Computed values

PET-OMat-S (machine-learned potential) predicts that La2Cu2In (Immm) has an enthalpy of formation of -0.3 eV/atom.
DFT-r2SCAN predicts that SrAg2GaIn (Imm2) has an enthalpy of formation of -0.3 eV/atom.
r2SCAN+rVV10 predicts that SnMgSe2 (P63mc) has an enthalpy of formation of -0.8 eV/atom.
vdW-DF-C09 gives In2Bi2Se5 (P-3m1) an enthalpy of formation of -0.4 eV/atom.
DFT (LDA) gives ordered Hg0.2Zn0.8S0.8Te0.2 (R3m) (remark: doubtful: it includes the strain energy of another functional's geometry) an enthalpy of formation of -0.6 eV/atom.
BLYP gives Sr2P (Pnnm) an enthalpy of formation of -1.0 eV/atom.
DFT-HSE06 gives VTi3Si2Ge2 (Pm) (remark: doubtful: it includes the strain energy of another functional's geometry) an enthalpy of formation of -0.6 eV/atom.
optB88-vdW predicts that ZrWSe2Te2 (P3m1) has an enthalpy of formation of -0.6 eV/atom.
DFT-HSE06 gives Ti4V2CN5 (P3m1) (remark: doubtful: it includes the strain energy of another functional's geometry) an enthalpy of formation of -1.3 eV/atom.
DFT-r2SCAN gives In2CO (R-3m) an enthalpy of formation of -0.2 eV/atom.
DFT (LDA) gives HfMoCN (P31m) (remark: doubtful: it includes the strain energy of another functional's geometry) an enthalpy of formation of -0.8 eV/atom.
DFT-PBEsol predicts that Zr4CuAg (P4/mmm) has an enthalpy of formation of -0.1 eV/atom.
BEEF-vdW gives CsTlZrF6 (P312) an enthalpy of formation of -3.3 eV/atom.
vdW-DF2 gives NaAlP2Se6 (C2) an enthalpy of formation of -0.5 eV/atom.
SevenNet-0 (machine-learned potential) predicts that Ni3In2Te2 (R-3m) has an enthalpy of formation of -0.2 eV/atom.
DFT-PBEsol gives BaCuAgO2 (C2/c) an enthalpy of formation of -1.3 eV/atom.